Calculated properties

formula & symmetry & system & functional & remark & result \\
\hline
orthorhombic AgBiSCl$_2$ & Cmcm, no. 63 & samarium on the bismuth site, in the growth that favours it most & r2SCAN with HSE06 band edges & - & formation energy at the VBM for charge state +1 0.11 eV; formation energy at the VBM for charge state 0 0.48 eV; formation energy at the VBM for charge state -1 2.93 eV; formation energy at the VBM for charge state -2 4.70 eV \\
tetragonal Ca$_5$Zn$_3$ & I4/mcm, no. 140 & Si in dilute solid solution & r²SCAN & it replaces Zn; with a chemical potential of -0.51 eV for the replaced atom & solution energy E$_{sol}$ (elemental solute reference) -1.39 eV \\
cubic lutetium gallium garnet & Ia$\bar{3}$d, no. 230 & magnesium on the gallium site, site 16a at 0 0 0 & r2SCAN with HSE06 band edges & further charges may be stable & transition level ε(0/-1) measured from the VBM 1.02 eV; transition level ε(0/-1) measured down from the CBM 4.18 eV \\
tetragonal LiGeBO$_4$ & I$\bar{4}$, no. 82 & boron-site vacancy, in the growth that favours it most & r2SCAN with HSE06 band edges & further charges may be stable & formation energy at the VBM for charge state -3 15.83 eV \\
Ge0.738Si0.262O2 & P42/mnm & random alloy & HSE & - & theoretical band gap 4.42 eV \\
monoclinic IGZO & P2/m, no. 10 & tungsten-vacancy pair ($\mathrm{W_{In}}$–$\mathrm{V_{In}}$), an ordered alloy & PBE0 & W_In(+3) may not be converged & pairing energy for ($\mathrm{W_{In}}$–$\mathrm{V_{In}}$)$^{+2}$ from $\mathrm{W_{In}}^{+3}$ + $\mathrm{V_{In}}^{-1}$ (isolated defects minus complex) 2.14 eV; pairing energy for ($\mathrm{W_{In}}$–$\mathrm{V_{In}}$)$^{+1}$ from $\mathrm{W_{In}}^{+3}$ + $\mathrm{V_{In}}^{-2}$ (isolated defects minus complex) 3.12 eV; pairing energy for ($\mathrm{W_{In}}$–$\mathrm{V_{In}}$)$^{0}$ from $\mathrm{W_{In}}^{+3}$ + $\mathrm{V_{In}}^{-3}$ (isolated defects minus complex) 3.73 eV \\
CoNiB & I4/mcm, no. 140 & random mixed crystal & r²SCAN & - & enthalpy of formation -0.21 eV/atom \\
monoclinic sodium thiosulphate & P2$_1$/c, no. 14 & hydrogen interstitial & HSE & - & transition level ε(+1/-1) measured from the VBM 2.65 eV; transition level ε(+1/-1) measured down from the CBM 3.04 eV \\